Calculated properties

Calculations on Pd₂Au₅Zn₅ (C2/m) with r²SCAN yield a Pd 4d PDOS at E_F (states/eV/Pd atom) of 0.16, an Au 5d PDOS at E_F (states/eV/Au atom) of 0.066 and a Zn 3d PDOS at E_F (states/eV/Zn atom) of 0.006.

Calculations on BaCoCm₂S₅ (I4/mcm) with r²SCAN yield a main component V_zz of the EFG tensor at Ba of -3.59 ×10²¹ V/m², a barium electric field gradient (EFG) asymmetry parameter of 0.00, an absolute value of the nuclear quadrupole coupling constant of barium of 20.5 MHz, a max. NQR freq. (Ba) of 10.3 MHz, a main component V_zz of the EFG tensor at Co of -4.34 ×10²¹ V/m² and a cobalt electric field gradient (EFG) asymmetry parameter of 0.00.

Calculations on RuIr₆Zn (P4/mmm) with r²SCAN yield a Ru 4d orbital occupancy per atom of 7.2, a barycentre of the filled part of the Ru 4d band referenced to the Fermi energy of -3.61 eV, an Ir 5d orbital occupancy per atom of 7.9, a barycentre of the filled part of the Ir 5d band referenced to the Fermi energy of -3.52 eV, a Zn 3d orbital occupancy per atom of 10 and a barycentre of the filled part of the Zn 3d band referenced to the Fermi energy of -7.16 eV.

With r²SCAN, we obtain for Sr2Sc2O5 (C2/m) a C44 of 67.9 GPa, a C55 of 18.8 GPa, a C66 of 85.8 GPa, a C15 of -20.7 GPa, a C25 of -19.0 GPa and a C35 of -22.4 GPa.

With r2SCAN shifted to the HSE06 gap, we obtain for ReP4 (Pbca) a calculated absorption edge offset above E_g of 0.35 eV, a direct absorption edge (α = 10 μm⁻¹) of 2.16 eV, a 589 nm absorption coefficient due to k-conserving transitions of 7.3 per μm and an ideal solar cell efficiency for a 0.5 μm thick absorber with direct absorption only of 23.5 %.

Calculations on TaSbO₄ (P1̄) with r2SCAN shifted to the HSE06 gap yield a direct absorption edge (α = 1 μm⁻¹) of 3.87 eV, a calculated absorption edge offset above E_g of 0.09 eV, a direct absorption edge (α = 10 μm⁻¹) of 4.21 eV, a 589 nm absorption coefficient due to k-conserving transitions of 0.00 per μm and an ideal solar cell efficiency for a 0.5 μm thick absorber with direct absorption only of 0.1 %.

With r²SCAN, we obtain for Mg3Rh2PtIn3 (P-62m) a density of states at the Fermi level with spin-orbit coupling of 0.41 per eV per atom.

Calculations on K2Zn(SO4)2·6H2O (P21/c) with r2SCAN shifted to the HSE06 gap yield a long-wavelength refractive index of 1.50, an optical dielectric constant of 2.26, a refractive index at 589 nm of 1.51, a static electronic birefringence of 0.011, a 589 nm birefringence of 0.012 and a ν_d of 85. When K2Zn(SO4)2·6H2O (P21/c) is measured, the refractive index is 1.4775 (at 589 nm, least principal value, 298 K) and the size of the birefringence is 0.0194 (monoclinic Tutton's salt, single crystal, at 589 nm).

With HSE, we obtain for Ce₂PuZrN₄ (P2/m) a calculated band gap of 0.0 eV.

Calculations on vanadium(IV) oxide (VO₂) (Pbca) with r2SCAN+U yield a m_h* (∥ c) of 1.1 m0, a hole effective mass along a of 3.5 m0 and a b-axis hole effective mass of 4.9 m0.

Calculations on SrNi₂Si₂ (Cmcm) with r²SCAN yield a reflectance at 450 nm of 39 %, a reflectance at 550 nm of 48 %, a reflectance at 633 nm of 51 % and a reflectance at 650 nm of 50 %.

Calculations on YFe₃ (P6₃/mmc) with r²SCAN yield a smallest iron–iron separation d_min of 2.46 Å and an Y–Fe nearest-neighbor distance of 2.99 Å.

Calculations on Mg₅Pt₆In (Immm) with r²SCAN yield an interband ε_2 at 3 eV of 11 and an interband ε_2 at 5 eV of 5.4.

With r2SCAN+rVV10, we obtain for Cs3La2CeTe6 (C2/m) a saturation magnetic polarisation J_s of 0.023 T.

Calculations on V₆O₇F₅ (P1) with r2SCAN+U shifted to the HSE06 gap yield a long-wavelength refractive index of 2.30, an optical dielectric constant of 5.30, a refractive index at 589 nm of 2.85, a static electronic birefringence of 0.373, a 589 nm birefringence of 1.288 and a direct absorption edge (α = 1 μm⁻¹) of 1.93 eV.

With r²SCAN, we obtain for Ti₆Mn₅In (Immm) a DOS at the Fermi level of 0.94 per eV per atom.